At the r²SCAN+rVV10 with HSE06 band edges level, P63/mmc Ti3Al(20-21) on P63mc CdSe(10-10) (remark: this method failed a lab check: a barrier's change between two metals on one substrate) shows a Schottky barrier to the conduction band of -0.20 eV and a Schottky barrier to the valence band of 1.66 eV.
At the r²SCAN+rVV10 level, Pm-3m FeNi3(111) on P-6m2 WN(0001) shows a work of separation (WoS) of 5.66 J/m², a shortest interatomic distance across the interface of 2.37 Å and a contact potential across the interface of -0.11 eV.
According to r²SCAN+rVV10 with HSE06 band edges, monolayer WSi2N4 on W(110) (remark: this method failed a lab check: a barrier's change between two contacts, against spectra) has a Schottky barrier to the conduction band of 1.066 eV and a Schottky barrier to the valence band of 1.628 eV.
At the r2SCAN level, the amorphous ZrO2/largely disordered NiPb interface (remark: a learned potential made the glass; this method failed its lab check) shows an effective metal work function of 4.123 eV.
At the r²SCAN+rVV10 level, Na3Sb (10-11) grown on monoclinic HfO2 (10-1) shows a work of separation (WoS) of 0.88 J/m², a shortest interatomic distance across the interface of 2.20 Å and an interface dipole of -0.80 eV.
According to HSE06 with spin–orbit coupling, the In0.0625Ga0.9375As0.75P0.25/In0.375Ga0.625As0.0625P0.9375 heterojunction on a (110) GaAs substrate has a conduction-band offset (In0.375Ga0.625As0.0625P0.9375 minus In0.0625Ga0.9375As0.75P0.25) of 0.143 eV, a valence-band offset (In0.0625Ga0.9375As0.75P0.25 minus In0.375Ga0.625As0.0625P0.9375) of 0.323 eV, a computed bandgap of In0.0625Ga0.9375As0.75P0.25 of 1.415 eV and a computed bandgap of In0.375Ga0.625As0.0625P0.9375 of 1.881 eV.
According to r2SCAN, Hf5Ge3/SiGe (001) has an energy per unit interface area of 0.82 J/m².
At the r²SCAN with HSE06 band edges level, La on amorphous ZrO2 (remark: a learned potential made the glass; doubtful) shows a Schottky barrier to the valence band of 4.342 eV.
According to r²SCAN+rVV10, monoclinic HfZrO4 (102) [ferroelectric hafnia (210)] grown on MgMoN2 (0001) has a work of separation (WoS) of 3.15 J/m², a shortest interatomic distance across the interface of 1.92 Å and an interface dipole of 0.31 eV.
According to r²SCAN+rVV10, TlBiS2 (0001) grown on cubic CdS (111)A has a work of separation (WoS) of 0.41 J/m², a shortest interatomic distance across the interface of 2.68 Å and an interface dipole of -0.60 eV.
According to r²SCAN+rVV10, In (101) on Co-terminated CoSi (111) (FeSi type) has an interfacial cleavage energy of 1.90 J/m², a work of adhesion (lesser of the work of separation and twice the metal surface energy) of 1.03 J/m², an angle of contact of 0 deg and an interfacial separation of 1.60 Å.
According to r2SCAN, interfacial germanium impurity on silicon lattice sites, NiSi2(110) on Si(110) (at a coverage of 1.59 × 10¹⁴ atoms cm⁻²) (remark: an idealized interface; this method failed its lab check) has a segregation energy from bulk Si of -0.02 eV, a segregation energy from bulk NiSi2 of -0.48 eV, a partitioning energy (bulk NiSi2 minus bulk Si) of 0.46 eV and a change in the conduction-band Schottky barrier with dopant segregation (doped − undoped) of 0.00 eV.
At the r²SCAN+rVV10 with HSE06 band edges level, a Si (100)/La2SiO5 (10-1) heterostructure shows a valence-band offset (Si minus La2SiO5) of 3.45 eV and a conduction-band offset (Si minus La2SiO5) of -1.68 eV.
At the r²SCAN with HSE06 band edges level, ScSi on N-terminated diamond(001) (remark: this method failed its lab check) shows a Schottky barrier to the conduction band of 3.19 eV and a Schottky barrier to the valence band of 2.10 eV.
According to r²SCAN+rVV10 with HSE06 band edges, Fm-3m CoSi2(110) on I-42m NiSi3P4(102) (remark: this method failed a lab check: a barrier's change between two metals on one substrate) has a Schottky barrier to the conduction band of 0.44 eV and a Schottky barrier to the valence band of 0.47 eV.
According to r2SCAN, YIr2/3C-SiC (110) has an energy per unit interface area of 1.86 J/m².
At the r2SCAN level, Zr on InGaP2(001) shows an energy per unit interface area of -2.19 J/m².
At the r²SCAN with HSE06 band edges level, the amorphous SiO2/Be3Sc interface (remark: a learned potential made the glass; doubtful) shows a Schottky barrier to the valence band of 5.889 eV.
According to r2SCAN, MoP/Si (001) has an energy per unit interface area of 1.51 J/m².
According to r2SCAN, the amorphous Al2O3/crystalline W3HfN4 interface, interfacial oxygen 7 nm⁻² (remark: a learned potential made the glass) has a work function of the separated electrode of 5.772 eV.
According to r²SCAN+rVV10, TaS2 (0001) grown on Cu3Sn (021) has a work of separation (WoS) of 1.01 J/m², a shortest interatomic distance across the interface of 2.27 Å and a contact potential across the interface of 1.55 eV.
At the r²SCAN+rVV10 with HSE06 band edges level, a LiOH (001)/Cu3TaS4 (100) heterostructure shows a valence-band offset (LiOH minus Cu3TaS4) of -2.12 eV and a conduction-band offset (LiOH minus Cu3TaS4) of 1.22 eV.
At the r²SCAN+rVV10 with HSE06 band edges level, I4/mmm TiAl3(001) on Pnma BaCu2Se2(100) (remark: this method failed a lab check: a barrier's change between two metals on one substrate) shows a Schottky barrier to the conduction band of 0.79 eV and a Schottky barrier to the valence band of 0.90 eV.
At the r²SCAN+rVV10 level, Os (10-10) grown on trigonal La2O3 (01-11) (remark: this method failed a lab check: work of separation) shows a work of separation (WoS) of 1.56 J/m².